DFT results

Q: What does PBEsol give for Tl2Sr2TiNb2O10 (I4/mmm)?
A: The net moment is 0.00 μB/atom.

Q: What does r²SCAN give for Sr2MgTeO6 (R-3)?
A: The volume is 12.4 Å³/atom.

Q: What does r²SCAN give for Fe7B2 (Cmmm)?
A: The largest atomic moment is 2.82 μB, the magnetisation is 2.21 T, the size of the spin polarisation at Fermi level is 18 % and the lead of parallel spins over the best other order is 21.3 meV per magnetic atom.

Q: What does r²SCAN give for BaMn6Fe2Ga2As2 (I4/mmm)?
A: The bulk modulus is 72 GPa.

Task: estimate the r2SCAN+U+rVV10 result for the (0001) facet of CuTaO3 (R-3).
Answer: surface energy 0.43 J/m2

Q: What does r2SCAN, averaged at 300 K, over all directions give for SrCa2O3 (C2/m)?
A: The mean hole mass is 1.44 mₑ.

Q: What does r2SCAN+rVV10 give for Sr3N2H4 (R-3m)?
A: The volume is 14.5 Å³/atom.

Q: What does r²SCAN give for the (110) surface of CuAl2-type Ta2Ni (I4/mcm) (remark: on the first side of (110), nearest to Ni and Ta)?
A: The barrier to splitting adsorbed H2 in r2SCAN is 0.14 eV, the transition-state energy for splitting H2 in r2SCAN is -0.13 eV and the energy of H2's fragments side by side in r2SCAN is -0.53 eV.

Task: estimate the r²SCAN result for the (11-22) facet of LaPd5 (P6/mmm).
Answer: surface energy 1.51 J/m2

Task: estimate the r²SCAN result for SrCa3Sn6Ge2P8 (R-3m).
Answer: net moment 0.00 μB/atom

Task: estimate the HSE06 result for Ba3SrZr2Nb2O12 (R-3).
Answer: calculated band gap 1.85 eV

Q: What does vdW-DF-cx give for ReAlSi (P4/nmm)?
A: The net moment is 0.00 μB/atom.

Task: estimate the r²SCAN result for RaHf8C2N8 (P2/m).
Answer: net moment 0.00 μB/atom

Q: What does the study of a defect (r2SCAN, against HSE06's band edges, with one trapped carrier's self-interaction removed) give for interstitial H in Rb2Pd3S4 (Fmmm)?
A: The defect's formation energy in mid-gap, under the growth that favours it is 1.62 eV.

Task: estimate the r2SCAN+rVV10 result for HgZnGe2P4 (I-4).
Answer: net moment 0.00 μB/atom

Q: What does r²SCAN give for the (100) surface of Eu3(BO3)2 (C2/c)?
A: The surface energy is 0.79 J/m2.